Simulation summary

Task: estimate the HSE06 ΔSCF on r²SCAN+rVV10 geometries result for a C atom (in CH3; bonded to 3 H, and to Si of the surface) of reacted GaMe3 (split into C2H6ClGa (with Cl from the slab, with no bond to the surface) and CH3 (on Si)) on Si(100)-(2×1), with one Cl on each dimer atom (coverage 0.85 per nm²) (remark: its lab check passed, but had no case like this; other products may be lower).
Answer: carbon 1s ionisation energy referred to the adsorbate-free surface's vacuum level after calibration against a single measured line 289.38 eV

Task: estimate the HSE06 ΔSCF on r²SCAN+rVV10 geometries result for a C atom (bonded to 3 H and Si; one of 3 alike) of intact adsorbed SiMe3Cl on clean β-Si$_3$N$_4$(0001) surface (adsorbed at a surface density of 0.67 × 10¹⁴ per cm²) (remark: its lab check passed, but had no case like this; the surface is metastable, as it has a lower form; at best metastable, as a reacted form is lower).
Answer: carbon 1s ionisation energy referred to the adsorbate-free surface's vacuum level after calibration against a single measured line 290.62 eV

Task: estimate the r²SCAN ΔSCF on r²SCAN+rVV10 geometries result for a C atom (bonded to H and 2 C; one of 2 alike) of intact adsorbed CoCp(CO)2 on bare TiN(100) (coverage 0.86 per nm²) (remark: its lab check passed, but had no case like this; partly dissociated, with a bond stretched by over 18%).
Answer: C 1s core-level binding energy (CLBE, Fermi-level reference, aligned to one measured peak) 283.96 eV

Q: What does r²SCAN ΔSCF on r²SCAN+rVV10 geometries give for a C atom (in C2H7AlN; bonded to 3 H and C) of the adsorbed product of the step O-AlEt2* + NH3 → O-AlEt(NH2)* + C2H6 (earlier: AlEt3 monomer binds at O-H and loses Et as C2H6) on α-cristobalite SiO2(101) with 4.9 single silanols per nm² (coverage 0.61 per nm²) (remark: its lab check passed, but had no case like this; the product may have lower forms)?
A: The carbon 1s ionisation energy referred to the adsorbate-free surface's vacuum level after calibration against a single measured line is 289.75 eV.

Task: estimate the r²SCAN ΔSCF on r²SCAN+rVV10 geometries result for a C atom (bonded to H and 2 C; one of 2 alike) of intact adsorbed HfCp(NMe2)3 on bare C54-TiSi2(001) (coverage 0.64 per nm²) (remark: its lab check passed, but had no case like this; the thin slab distorts; the surface is metastable, as it has a lower form; partly dissociated, with a bond stretched by over 18%).
Answer: C 1s core-level binding energy (CLBE, Fermi-level reference, aligned to one measured peak) 284.31 eV

Task: estimate the r²SCAN ΔSCF on r²SCAN+rVV10 geometries result for a C atom (in CH3; bonded to 3 H, and to Al of the surface) of reacted GaMe3 (split into C2H6Ga (on Al) and CH3 (on Al)) on bare Al(111) (coverage 0.91 per nm²) (remark: its lab check passed, but had no case like this; other products may be lower).
Answer: C 1s core-level binding energy (CLBE, Fermi-level reference, aligned to one measured peak) 283.05 eV

Q: What does RPBE ΔSCF on r²SCAN+rVV10 geometries give for a C atom (bonded to 3 H and C; C-C 1.52 Å; one of 2 alike) of gaseous N,N'-diisopropyl-N'',N''-dimethylguanidine (Hguan) (isolated-molecule calculation)?
A: The C 1s photoelectron peak position on a vacuum-referenced binding-energy scale calibrated with one experimental line is 289.85 eV and the C 1s binding energy shift relative to C bonded to 4 H in gas-phase CH$_4$ is -0.99 eV.

Task: estimate the r²SCAN ΔSCF on r²SCAN+rVV10 geometries result for a C atom (in C4H10Al; bonded to 2 H, C and Al) of reacted AlEt3 (split into C4H10Al (on Mo) and C2H5 (on Mo)) on clean Mo(110) surface (adsorbed at a surface density of 0.89 × 10¹⁴ per cm²) (remark: its lab check passed, but had no case like this; other products may be lower).
Answer: C 1s core-level binding energy (CLBE, Fermi-level reference, aligned to one measured peak) 283.57 eV